Computed values

Within r2SCAN, Y_Hf at the (-111) twin boundary in monoclinic HfO2 (substituting for Hf 1.8 Å from the boundary plane, charge state -1, 1 solute per 1.32 nm²) (remark: not checked against measurements; no finite-size charge correction; the two grains differ in potential) is found to have an E_seg relative to a substitutional site in bulk HfO2 (negative if bound) of -0.28 eV.